DFT results

## Hf3Mn2Ni in P4/mmm
r2SCAN results
plasma frequency: 3.64 eV
rms band velocity at the Fermi level: 4.04 ×10⁵ m/s
product of resistivity and mean free path: 18.0 ×10⁻¹⁶ Ω m²
ħω_p,min: 3.62 eV
highest plasma frequency ω_p in any direction: 3.65 eV
resistivity scaling figure of merit ρλ for the best axis: 17.1 ×10⁻¹⁶ Ω m²

## Br5Ce4Rh in C2/m, No. 12
r²SCAN+U results
plasma frequency: 1.51 eV
rms band velocity at the Fermi level: 3.20 ×10⁵ m/s
product of resistivity and mean free path: 78.1 ×10⁻¹⁶ Ω m²
ħω_p,min: 0.77 eV
highest plasma frequency ω_p in any direction: 2.30 eV
resistivity scaling figure of merit ρλ for the best axis: 39.2 ×10⁻¹⁶ Ω m²

## AgAu4Ga2 in C2/m, No. 12
r2SCAN results
plasma frequency: 5.76 eV
rms band velocity at the Fermi level: 9.51 ×10⁵ m/s
product of resistivity and mean free path: 14.7 ×10⁻¹⁶ Ω m²
ħω_p,min: 5.08 eV
highest plasma frequency ω_p in any direction: 6.58 eV
resistivity scaling figure of merit ρλ for the best axis: 11.7 ×10⁻¹⁶ Ω m²

## AlMg3Sn4Sr2 in P-4m2, No. 115
r2SCAN results
plasma frequency: 4.38 eV
rms band velocity at the Fermi level: 9.59 ×10⁵ m/s
product of resistivity and mean free path: 29.0 ×10⁻¹⁶ Ω m²
ħω_p,min: 0.39 eV
highest plasma frequency ω_p in any direction: 5.35 eV
resistivity scaling figure of merit ρλ for the best axis: 19.5 ×10⁻¹⁶ Ω m²

## Al3BaCo2 in Cmcm, No. 63
r2SCAN results
plasma frequency: 1.88 eV
rms band velocity at the Fermi level: 2.12 ×10⁵ m/s
product of resistivity and mean free path: 31.1 ×10⁻¹⁶ Ω m²
ħω_p,min: 1.72 eV
highest plasma frequency ω_p in any direction: 2.02 eV
resistivity scaling figure of merit ρλ for the best axis: 27.6 ×10⁻¹⁶ Ω m²

## CaLaInAl in F-43m
r2SCAN results
plasma frequency: 4.56 eV
rms band velocity at the Fermi level: 6.21 ×10⁵ m/s
product of resistivity and mean free path: 15.4 ×10⁻¹⁶ Ω m²

## Ca2GeIn in Amm2, No. 38
r2SCAN results
plasma frequency: 2.60 eV
rms band velocity at the Fermi level: 5.66 ×10⁵ m/s
product of resistivity and mean free path: 42.4 ×10⁻¹⁶ Ω m²
ħω_p,min: 1.16 eV
highest plasma frequency ω_p in any direction: 4.09 eV
resistivity scaling figure of merit ρλ for the best axis: 17.5 ×10⁻¹⁶ Ω m²

## YCuP in P-6m2
r2SCAN results
plasma frequency: 3.93 eV
rms band velocity at the Fermi level: 4.82 ×10⁵ m/s
product of resistivity and mean free path: 16.1 ×10⁻¹⁶ Ω m²
ħω_p,min: 3.80 eV
highest plasma frequency ω_p in any direction: 4.00 eV
resistivity scaling figure of merit ρλ for the best axis: 16.0 ×10⁻¹⁶ Ω m²

## Ga3SZr5 in P63/mcm, No. 193
r2SCAN results
plasma frequency: 2.29 eV
rms band velocity at the Fermi level: 2.54 ×10⁵ m/s
product of resistivity and mean free path: 25.6 ×10⁻¹⁶ Ω m²
ħω_p,min: 2.11 eV
highest plasma frequency ω_p in any direction: 2.63 eV
resistivity scaling figure of merit ρλ for the best axis: 18.4 ×10⁻¹⁶ Ω m²

## La2YCo2 in C2/c
r2SCAN results
plasma frequency: 2.02 eV
rms band velocity at the Fermi level: 2.49 ×10⁵ m/s
product of resistivity and mean free path: 32.2 ×10⁻¹⁶ Ω m²
ħω_p,min: 1.89 eV
highest plasma frequency ω_p in any direction: 2.22 eV
resistivity scaling figure of merit ρλ for the best axis: 26.5 ×10⁻¹⁶ Ω m²

## Ag6SnZn in P-1, No. 2
r2SCAN results
plasma frequency: 5.93 eV
rms band velocity at the Fermi level: 9.88 ×10⁵ m/s
product of resistivity and mean free path: 14.6 ×10⁻¹⁶ Ω m²
ħω_p,min: 5.76 eV
highest plasma frequency ω_p in any direction: 6.05 eV
resistivity scaling figure of merit ρλ for the best axis: 14.0 ×10⁻¹⁶ Ω m²

## BiO8Pd6 in Fm-3m, No. 225
r2SCAN results
plasma frequency: 1.19 eV
rms band velocity at the Fermi level: 1.54 ×10⁵ m/s
product of resistivity and mean free path: 54.0 ×10⁻¹⁶ Ω m²

## PtYb in Pnma, No. 62
r2SCAN results
plasma frequency: 1.64 eV
rms band velocity at the Fermi level: 0.90 ×10⁵ m/s
product of resistivity and mean free path: 26.6 ×10⁻¹⁶ Ω m²
ħω_p,min: 1.30 eV
highest plasma frequency ω_p in any direction: 1.89 eV
resistivity scaling figure of merit ρλ for the best axis: 22.1 ×10⁻¹⁶ Ω m²

## NiPtZn2 in P4/mmm, No. 123
r2SCAN results
plasma frequency: 6.70 eV
rms band velocity at the Fermi level: 8.77 ×10⁵ m/s
product of resistivity and mean free path: 10.3 ×10⁻¹⁶ Ω m²
ħω_p,min: 5.90 eV
highest plasma frequency ω_p in any direction: 8.07 eV
resistivity scaling figure of merit ρλ for the best axis: 7.34 ×10⁻¹⁶ Ω m²

## LaSrZn4 in Pmmm, No. 47
r2SCAN results
plasma frequency: 4.17 eV
rms band velocity at the Fermi level: 4.25 ×10⁵ m/s
product of resistivity and mean free path: 13.3 ×10⁻¹⁶ Ω m²
ħω_p,min: 3.82 eV
highest plasma frequency ω_p in any direction: 4.73 eV
resistivity scaling figure of merit ρλ for the best axis: 10.2 ×10⁻¹⁶ Ω m²

## Ag8Ca3Sn in R3m, No. 160
r2SCAN results
plasma frequency: 3.10 eV
rms band velocity at the Fermi level: 5.20 ×10⁵ m/s
product of resistivity and mean free path: 27.9 ×10⁻¹⁶ Ω m²
ħω_p,min: 2.96 eV
highest plasma frequency ω_p in any direction: 3.36 eV
resistivity scaling figure of merit ρλ for the best axis: 24.4 ×10⁻¹⁶ Ω m²

## Ge2Ni2Y3 in Immm, No. 71
r2SCAN results
plasma frequency: 2.76 eV
rms band velocity at the Fermi level: 3.01 ×10⁵ m/s
product of resistivity and mean free path: 21.0 ×10⁻¹⁶ Ω m²
ħω_p,min: 1.92 eV
highest plasma frequency ω_p in any direction: 3.54 eV
resistivity scaling figure of merit ρλ for the best axis: 13.4 ×10⁻¹⁶ Ω m²

## ordered Ni3Sn0.5Ge0.5 in P4/mmm, No. 123
r2SCAN results
plasma frequency: 1.93 eV
rms band velocity at the Fermi level: 1.86 ×10⁵ m/s
product of resistivity and mean free path: 29.3 ×10⁻¹⁶ Ω m²
ħω_p,min: 1.90 eV
highest plasma frequency ω_p in any direction: 1.98 eV
resistivity scaling figure of merit ρλ for the best axis: 27.2 ×10⁻¹⁶ Ω m²

## Sr3Si5 in Cmcm
r2SCAN results
plasma frequency: 2.43 eV
rms band velocity at the Fermi level: 3.73 ×10⁵ m/s
product of resistivity and mean free path: 32.8 ×10⁻¹⁶ Ω m²
ħω_p,min: 2.25 eV
highest plasma frequency ω_p in any direction: 2.66 eV
resistivity scaling figure of merit ρλ for the best axis: 28.6 ×10⁻¹⁶ Ω m²

## ordered Sc2Ga0.5Al0.5N in P-6m2, No. 187
r2SCAN results
plasma frequency: 4.14 eV
rms band velocity at the Fermi level: 4.41 ×10⁵ m/s
product of resistivity and mean free path: 13.6 ×10⁻¹⁶ Ω m²
ħω_p,min: 1.80 eV
highest plasma frequency ω_p in any direction: 4.90 eV
resistivity scaling figure of merit ρλ for the best axis: 9.83 ×10⁻¹⁶ Ω m²

## CuNi2Pt3 in P4/mmm, No. 123
r2SCAN results
plasma frequency: 6.42 eV
rms band velocity at the Fermi level: 5.11 ×10⁵ m/s
product of resistivity and mean free path: 7.61 ×10⁻¹⁶ Ω m²
ħω_p,min: 5.80 eV
highest plasma frequency ω_p in any direction: 6.71 eV
resistivity scaling figure of merit ρλ for the best axis: 6.86 ×10⁻¹⁶ Ω m²

## GePd6Y2 in P-3m1, No. 164
r2SCAN results
plasma frequency: 4.28 eV
rms band velocity at the Fermi level: 5.63 ×10⁵ m/s
product of resistivity and mean free path: 16.8 ×10⁻¹⁶ Ω m²
ħω_p,min: 3.04 eV
highest plasma frequency ω_p in any direction: 6.04 eV
resistivity scaling figure of merit ρλ for the best axis: 8.67 ×10⁻¹⁶ Ω m²

## NbNiY in Pmmn, No. 59
r2SCAN results
plasma frequency: 3.12 eV
rms band velocity at the Fermi level: 3.09 ×10⁵ m/s
product of resistivity and mean free path: 17.8 ×10⁻¹⁶ Ω m²
ħω_p,min: 1.72 eV
highest plasma frequency ω_p in any direction: 3.91 eV
resistivity scaling figure of merit ρλ for the best axis: 11.2 ×10⁻¹⁶ Ω m²

## AlAu2CaIn in P4/nmm, No. 129
r2SCAN results
plasma frequency: 5.37 eV
rms band velocity at the Fermi level: 7.88 ×10⁵ m/s
product of resistivity and mean free path: 14.1 ×10⁻¹⁶ Ω m²
ħω_p,min: 3.44 eV
highest plasma frequency ω_p in any direction: 6.11 eV
resistivity scaling figure of merit ρλ for the best axis: 11.0 ×10⁻¹⁶ Ω m²